Computed values

WC-type MoN (P-6m2) by DFT-PBE => θ_D^el 667.9 K
scandium strontium vanadium oxide ScSr2VO6 (No. 123) by DFT-r2SCAN => DOS near E_F (about ±0.2 eV) 0.110 states/eV per atom
ZrVC2 (P4/mmm) by DFT-PBEsol => calculated density 6.375 g/cc, mean nearest-neighbour distance 2.191 Å, a 3.143 Å, c-axis lattice parameter 4.381 Å, average of the 6 shortest interatomic distances from the Zr site 2.212 Å
indium nickel bromide InNiBr3 (No. 62) by DFT-PBEsol => highest spin moment of any atom 1.300 Bohr magnetons
iron nickel oxide FeNiO2 (No. 166) by PET-OMat-S (machine-learned potential) => mean atomic volume 10.0 Å³/atom
Zn2SrPAs (No. 156) by MACE-MPA-0 (machine-learned potential) (remark: without LO-TO splitting) => maximum zone-center phonon frequency (no LO-TO splitting) 254 cm^-1
Co3PdB2 (Fmm2) by RPBE (remark: doubtful: it includes the strain energy of another functional's geometry) => ΔE_f -0.04 eV/atom
tantalum tin selenide TaSnSe4 (No. 164) by PBE+D3(BJ) => calculated density 7.508 g/cc, mean nearest-neighbour distance 2.675 Å, a 3.586 Å, c-axis lattice parameter 24.46 Å, average of the 6 shortest interatomic distances from the Sn site 2.727 Å
barium palladium phosphide BaPd2P2 (No. 139), I4/mmm starting geometry by DFT-PBE => DOS near E_F (about ±0.2 eV) 0.416 states/eV per atom, relative total energy (P4/mmm phase taken as zero) 63.81 meV per atom
Ge2SbAlS5 (No. 156) by rev-vdW-DF2 => calculated density 4.086 g/cc, mean nearest-neighbour distance 2.587 Å, a 3.737 Å, c-axis lattice parameter 15.26 Å, average distance from the S site to the atoms in its nearest-neighbour shell 2.666 Å
Pt2Ge (P63/mmc) by DFT-PBEsol => mean atomic volume 15.3 Å³/atom
chromium nitride CrN (No. 187), fixed WN cell by MACE-MPA-0 (machine-learned potential) => min. optical phonon freq. at Γ (imag. as negative) -231.1 cm^-1
ordered SnSe0.2Te0.8 (No. 166), +0.5% (0001) biaxial strain by DFT-PBEsol => E(ε) − E(0) 0.321 meV per atom, direction-averaged in-plane stress σ_ip (positive for tension) 0.353 GPa
silver thallium telluride AgTlTe (No. 62) by DFT (LDA) => m_e* 0.15 m_0
PtPdTe2Se2 (No. 10) by PET-OMat-S (machine-learned potential) => mean atomic volume 23.6 Å³/atom
titanium hafnium niobium silicide TiHf2NbSi4 (No. 47) by PET-OMat-S (machine-learned potential) => incompressibility 132 GPa